Computed values

* Na<sub>4</sub>CrSbO<sub>6</sub> (C2, monoclinic): r²SCAN+U largest d<sub>33</sub> over all crystal orientations 1.4 pC/N, maximum longitudinal piezoelectric stress coefficient 0.27 C m⁻², max. clamped-film piezoelectric constant e31,f 0.26 C m⁻², hydrostatic piezoelectric coefficient d<sub>h</sub> 0.4 pC/N, lowest principal piezoelectric d coefficient (E ∥ polar axis) -1.1 pC/N, maximum shear piezoelectric coefficient 3.4 pC/N